Computed values

At the PBEsol + dilute-defect thermodynamics level, a single additional Ti atom in Al3Ti (space group #139) (on the Al sublattice, displacing the host Al, D0_22 type) (remark: not checked against measurements; a host atom left its site as it relaxed; may not be converged with the cell's size) shows an effective formation energy at low temperature (stoichiometric crystal) of 4.15 eV.